First-principles data

compound; space group; system; method; remark; result; experiment
tetragonal intermetallic ScNbRuIn; P4mm, #99; -; HSE06 hybrid DFT; -; "density of states within about 0.2 eV of the Fermi level 0.502 states/eV per atom; mean Fermi velocity 4.276 10⁵ m/s"; -
tetragonal lead zinc tin telluride Pb2ZnSnTe4; P4/mmm, #123; -; GGA-PBEsol; -; density of states within about 0.2 eV of the Fermi level 0.238 states/eV per atom; -
AuAg2Te2; C2/m; +2.4% biaxial strain in the (010) plane; GGA-PBEsol; -; "density of states within about 0.2 eV of the Fermi level 0.288 states/eV per atom; energy relative to the unstrained cell 1.435 meV/atom; mean in-plane stress, positive in tension 0.515 GPa"; -
tetragonal intermetallic Zr2NiGa; P4/mmm, #123; -; GGA-PBEsol; -; "density of states within about 0.2 eV of the Fermi level 0.873 states/eV per atom; mean Fermi velocity 2.957 10⁵ m/s"; -
monoclinic Sc4PSeS2; P2/m, #10; +2% biaxial strain in the (100) plane; GGA-PBEsol; -; "density of states within about 0.2 eV of the Fermi level 0.436 states/eV per atom; energy relative to the unstrained cell 6.760 meV/atom; mean in-plane stress, positive in tension 3.075 GPa"; -
hexagonal lanthanum iron silicide LaFe2Si; P6_3/mmc, #194; -; LAK; -; "density of states within about 0.2 eV of the Fermi level 0.653 states/eV per atom; spin polarisation near the Fermi level -48.85 %; largest spin moment on one atom 2.596 μB"; -
Fe3Al; Fm-3m; -1.2% uniaxial strain along [111]; HISS; doubtful: the cells may be in different spin or electronic states, so their differences needn't come from the stated change; "density of states within about 0.2 eV of the Fermi level 0.290 states/eV per atom; spin polarisation near the Fermi level -22.25 %; largest spin moment on one atom 3.068 μB; energy relative to the unstrained cell -69.87 meV/atom; uniaxial stress, positive in tension 1.924 GPa"; unstrained Fe3Al (Fm-3m): ordered moment 1.46 μB (for Fe, Fe II site, average)
gamma-TiAl; P4/mmm; +1% uniaxial strain along [001], other dimensions held; HSE06 hybrid DFT; -; "density of states within about 0.2 eV of the Fermi level 0.553 states/eV per atom; mean Fermi velocity 5.418 10⁵ m/s; energy relative to the unstrained cell 1.128 meV/atom; uniaxial stress, positive in tension 2.154 GPa"; -
rhombohedral intermetallic Ta2V3W; R-3m, #166; -1% biaxial strain in the (11-20) plane; r2SCAN meta-GGA; doubtful: the average over energy may be far from the value at the Fermi level itself, and can even change the other way; density of states within about 0.2 eV of the Fermi level 0.475 states/eV per atom; -
tetragonal intermetallic Mn5RuFe4; P4/mmm, #123; -; GGA-PBEsol; -; "density of states within about 0.2 eV of the Fermi level 1.149 states/eV per atom; spin polarisation near the Fermi level 57.17 %; largest spin moment on one atom 2.210 μB"; -
trigonal beryllium lead sulfide Be2PbS3; P-3m1, #164; -; DFT-LDA; -; density of states within about 0.2 eV of the Fermi level 0.103 states/eV per atom; -
hexagonal intermetallic Hf3Pd2Al3; P-62m, #189; -; r2SCAN+rVV10; -; density of states within about 0.2 eV of the Fermi level 0.531 states/eV per atom; -